1. orthorhombic W-Mo-Rh-Pt compound WMoRhPt (space group #47): r²SCAN electronic density of states near the Fermi level (within about 0.2 eV) 0.642 states/eV per atom, mean Fermi speed 4.770 10⁵ m/s, arithmetic mean of the Voigt and Reuss shear moduli 164.2 GPa, E_Hill 418.1 GPa, VRH Poisson's ratio 0.273, longitudinal acoustic velocity (polycrystalline average) 5.721 km s⁻¹
2. monoclinic ordered Zr0.5Ti0.5Te3 (space group #6): HSE electronic density of states near the Fermi level (within about 0.2 eV) 0.244 states/eV per atom
3. Ti2TaRe3 (space group P3m1): GGA-PBEsol electronic density of states near the Fermi level (within about 0.2 eV) 0.638 states/eV per atom, arithmetic mean of the Voigt and Reuss shear moduli 111.1 GPa, E_Hill 292.1 GPa, second-order elastic constant C11 417.9 GPa, second-order elastic constant C12 178.2 GPa, second-order elastic constant C13 198.1 GPa
4. Tl2Au2Se3S (space group Amm2), -1.2% uniaxial strain along [010]: r²SCAN electronic density of states near the Fermi level (within about 0.2 eV) 0.050 states/eV per atom, energy difference ΔE with respect to the unstrained lattice 0.350 meV atom⁻¹, uniaxial normal stress (compression negative) -0.337 GPa
5. TiNi2 (space group Fd-3m), +0.8% uniaxial strain along [001]: HSE electronic density of states near the Fermi level (within about 0.2 eV) 0.542 states/eV per atom, energy difference ΔE with respect to the unstrained lattice 0.552 meV atom⁻¹, uniaxial normal stress (compression negative) 1.806 GPa
6. rhombohedral CSi3 (space group #160): HSE electronic density of states near the Fermi level (within about 0.2 eV) 0.107 states/eV per atom
7. orthorhombic Zr-Pd compound ZrPd5 (space group #65): HSE electronic density of states near the Fermi level (within about 0.2 eV) 0.223 states/eV per atom
8. YPt5As (space group P4/mmm): vdW-DF3-opt2 electronic density of states near the Fermi level (within about 0.2 eV) 0.283 states/eV per atom
9. TiRhAg2 (space group I4/mmm), at 3 GPa: GGA-PBEsol electronic density of states near the Fermi level (within about 0.2 eV) 0.412 states/eV per atom, mean Fermi speed 4.084 10⁵ m/s
10. rhombohedral Au-In-Sn-Bi compound Au3InSnBi (space group #146), applied [11-20]–[1-100] shear of +3.6%: optB88-vdW electronic density of states near the Fermi level (within about 0.2 eV) 0.409 states/eV per atom
11. Cu3Au-type Pt3In, +1.2% axial strain in the [001] direction: r²SCAN+SOC electronic density of states near the Fermi level (within about 0.2 eV) 0.697 states/eV per atom, mean Fermi speed 3.569 10⁵ m/s, energy difference ΔE with respect to the unstrained lattice 1.136 meV atom⁻¹, uniaxial normal stress (compression negative) 1.858 GPa
12. rock-salt ZrN (space group Fm-3m), -2.4% biaxial strain in the (111) plane, other dimensions held: r²SCAN electronic density of states near the Fermi level (within about 0.2 eV) 0.304 states/eV per atom, mean Fermi speed 10.71 10⁵ m/s, energy difference ΔE with respect to the unstrained lattice 27.32 meV atom⁻¹, average in-plane normal stress (+ tensile, − compressive) -16.07 GPa
13. orthorhombic Sc-Ti-W compound ScTiW (space group #74): vdW-DF3-opt2 electronic density of states near the Fermi level (within about 0.2 eV) 2.068 states/eV per atom
14. hexagonal Ti-Rh-Pt-Ga compound Ti2RhPtGa2 (space group #187), ε_biax = +0.8% in the (0001) plane: v2-sregTM electronic density of states near the Fermi level (within about 0.2 eV) 0.582 states/eV per atom
15. BaSrAlGe (space group Amm2): MS-B86bl electronic density of states near the Fermi level (within about 0.2 eV) 0.485 states/eV per atom, mean Fermi speed 2.974 10⁵ m/s
16. Pd3AgCu2 (space group P-3m1), +1.2% shear strain between [11-20] and [0001]: GGA-PBEsol electronic density of states near the Fermi level (within about 0.2 eV) 0.484 states/eV per atom, energy difference ΔE with respect to the unstrained lattice 0.329 meV atom⁻¹, τ_shear 0.638 GPa
17. hexagonal W-Rh compound WRh3 (space group #194): AM05 (remark: doubtful) electronic density of states near the Fermi level (within about 0.2 eV) 0.734 states/eV per atom
18. hexagonal HfNbN2 (hafnium niobium nitride) (space group #194): r²SCAN (remark: doubtful) electronic density of states near the Fermi level (within about 0.2 eV) 0.488 states/eV per atom
19. TaNiGe (space group P-6m2): GGA-PBEsol electronic density of states near the Fermi level (within about 0.2 eV) 0.668 states/eV per atom, mean Fermi speed 2.231 10⁵ m/s, arithmetic mean of the Voigt and Reuss shear moduli 85.04 GPa, E_Hill 225.2 GPa, second-order elastic constant C11 335.3 GPa, second-order elastic constant C12 170.3 GPa
20. tetragonal Ni5PTe2 (space group #139): SG4 electronic density of states near the Fermi level (within about 0.2 eV) 0.628 states/eV per atom
21. orthorhombic Ta-Ru compound TaRu5 (space group #65): WC electronic density of states near the Fermi level (within about 0.2 eV) 1.008 states/eV per atom
22. monoclinic Ba2Fe2Rh2BiAs3 (space group #5): GGA-PBEsol electronic density of states near the Fermi level (within about 0.2 eV) 0.620 states/eV per atom, arithmetic mean of the Voigt and Reuss shear moduli 36.42 GPa, E_Hill 94.09 GPa, VRH Poisson's ratio 0.292, longitudinal acoustic velocity (polycrystalline average) 3.926 km s⁻¹, polycrystalline transverse sound velocity 2.130 km s⁻¹
23. monoclinic ZrVS4 (zirconium vanadium sulfide) (space group #10): r²SCAN+D3(BJ) electronic density of states near the Fermi level (within about 0.2 eV) 0.361 states/eV per atom, spin polarization near EF 92.51 %, arithmetic mean of the Voigt and Reuss shear moduli 25.80 GPa, E_Hill 63.28 GPa, maximum local spin moment 1.185 μ_B, VRH Poisson's ratio 0.226
24. IrRhIn2 (space group P4/mmm): vdW-DF3-opt1 electronic density of states near the Fermi level (within about 0.2 eV) 0.444 states/eV per atom, mean Fermi speed 4.895 10⁵ m/s
25. Ti2SSe3 (space group Pm): r²SCAN electronic density of states near the Fermi level (within about 0.2 eV) 0.192 states/eV per atom
26. tetragonal Sr-Pt-Au compound Sr4PtAu (space group #123): GGA-PBEsol electronic density of states near the Fermi level (within about 0.2 eV) 0.600 states/eV per atom, arithmetic mean of the Voigt and Reuss shear moduli 9.45 GPa, E_Hill 25.76 GPa, second-order elastic constant C11 44.74 GPa, second-order elastic constant C12 37.20 GPa, second-order elastic constant C13 13.04 GPa
27. tetragonal Sr2Co2GaGe (strontium cobalt gallium germanide) (space group #99): r²SCAN (remark: doubtful: it relaxed to a cell whose proportions differ from the given one's by over 8%) electronic density of states near the Fermi level (within about 0.2 eV) 0.706 states/eV per atom
28. tetragonal ordered BaAl2Si1.5Sn0.5 (space group #115): revTPSS electronic density of states near the Fermi level (within about 0.2 eV) 0.366 states/eV per atom
29. monoclinic Nb-Al compound NbAl (space group #8): HSE electronic density of states near the Fermi level (within about 0.2 eV) 0.380 states/eV per atom
30. A15 Ta3Au (space group Pm-3n): r²SCAN electronic density of states near the Fermi level (within about 0.2 eV) 1.387 states/eV per atom
31. rhombohedral RbPtF6 (rubidium platinum fluoride) (space group #166): r²SCAN+D3(BJ)+SOC (remark: doubtful: the average over energy may be far from the value at the Fermi level itself, and can even change the other way) electronic density of states near the Fermi level (within about 0.2 eV) 0.701 states/eV per atom
32. orthorhombic ScIr2CuB2 (scandium iridium copper boride) (space group #65): LDA electronic density of states near the Fermi level (within about 0.2 eV) 0.515 states/eV per atom